Computed values

Compound; Symmetry; Case; Functional; Result
beta-Zn2V2O7; C2/m; -; HSE06; "calculated widest gap near the Fermi level 3.465 eV; calculated gap between filled and empty levels 3.465 eV"
FePSe; P2₁/c; (001) slab, 10.6 Å thick film; LDA; electron affinity 5.30 eV